First-principles data

Within B1WC, Ba2SrCaC4O12 in Pm (remark: doubtful: it includes the strain energy of another functional's geometry) is found to have an energy of mixing from BaCaC2O6 and BaSrC2O6 in the P21/m structure of 3.245 meV/atom.